Within DFT-PBE, Cs$_{2}$HgTe$_{2}$ (Ibam) is found to have an energy above competing phases of -73 meV/atom.